Calculated properties

r²SCAN predicts that tetragonal Ni8W [I4/mmm] has a K0 of 245 GPa. GGA-PBEsol gives Mg2Al [Cmcm] a K0 of 48 GPa. GGA-PBEsol gives tetragonal Ni3FeV2 [P4/mmm] a K0 of 221 GPa. GGA-PBEsol gives awaruite (FeNi3) a K0 of 225 GPa.